Computed values

When hexagonal calcium magnesium molybdenum oxide CaMgMo$_{3}$O$_{8}$ (#186) is calculated with r²SCAN, the ΔE$_{f}$ is -2.46 eV/atom.

We ran r2SCAN+rVV10 on RbB2F7 (C2/c) and found that its ΔE$_{f}$ is -3.16 eV/atom.